diffusion of titanium along the Σ3 (111)[1-10] symmetrical tilt grain boundary in body-centered cubic tungsten
functional: PBEsol
remark: the same calculation in r2SCAN missed its lab check
segregation energy relative to the most stable site in bulk W (negative = favourable): 0.18 eV